First-principles data

MACE-MPA-0+D3(BJ) (machine-learned potential) gives Ga$_2$Se$_2$S$_3$ (No. 12) (remark: doubtful: the cell and its end members may not have kept one structure) a ΔH$_{mix}$ relative to Ga$_2$Se$_5$ (C2/m) and Ga$_2$S$_5$ (C2/m) of 0.319 meV per atom.
HSE06+D3(BJ) predicts that Ga$_2$Se$_3$S$_2$ (No. 8) (remark: doubtful: the cell and its end members may not have kept one structure) has a ΔH$_{mix}$ relative to Ga$_2$Se$_5$ (C2/m) and Ga$_2$S$_5$ (C2/m) of 38.42 meV per atom.